First-principles data

We ran transition-state theory on optB88-vdW//r2SCAN+rVV10 (no better than guessing on published processes) on the initial uptake of tetrakis(dimethylamido)hafnium after the inhibitor 1,3-dimethylimidazol-2-ylidene (100 Pa; a layer with a one-molecule gap in each cell wherever it stays) on clean (0001) surface of ruthenium in comparison with amorphous HfO<sub>2</sub> bearing 6.7 OH per square nanometer (precursor partial pressure 10 Pa) (remark: r2SCAN+rVV10 missed its lab check on sticking probabilities; first steps on ideal surfaces, not a film's selectivity; one patch of a glass that a learned potential made; this approach missed its lab check on selectivity; uptake on Ru(0001) is rough) and found that its log10(R_Ru(0001)/R_HfO<sub>2</sub>) for uptake at 150 °C is -12.5, its log10(R_Ru(0001)/R_HfO<sub>2</sub>) for uptake at 250 °C is -12.1 and its log10(R_Ru(0001)/R_HfO<sub>2</sub>) for uptake at 350 °C is -11.8.

When a vacant N lattice site in c-boron nitride (defect charge +3, carrier-phonon scattering not included) is calculated with PBEsol (partly with r2SCAN force constants) + T-matrix and Boltzmann transport (remark: the same calculation in r2SCAN missed its lab check on dopants that give free carriers; the defect's scattering is probably a little low; a lower structure may have been missed; this charge state may not be the stable one), the number density of defects degrading the 300 K lattice thermal conductivity by 10% is 4e+18 cm⁻³ and the number density of defects degrading the 300 K lattice thermal conductivity by 50% is 5.2e+19 cm⁻³.

We ran r2SCAN+rVV10 on an isolated Mo adatom on Cu(100) whose top layer contains Zr at a fraction of 1/4 (remark: this method missed its lab check on metal adatoms; the adatom is metastable, as it's lower once it enters or rearranges the surface; functionals disagree on its spin; the added element's arrangement is assumed) and found that its adatom binding energy relative to the free atom (negative = bound) is -3.251 eV.

We ran harmonic transition-state theory on optB88-vdW//rev-vdW-DF2 on the surface reaction NH<sub>2</sub>N_ads → NHN_ads + H_ads on single-crystal Ir(211) (remark: the same calculation in rev-vdW-DF2 missed its lab check on barriers) and found that its log10 k<sub>fwd</sub> (s⁻¹) at 200 °C is 5.6, its log10 k<sub>fwd</sub> (s⁻¹) at 300 °C is 6.7, its log10 k<sub>fwd</sub> (s⁻¹) at 400 °C is 7.6 and its log10 k<sub>b</sub> (s⁻¹ per site, unit coverages) at 300 °C is 2.9.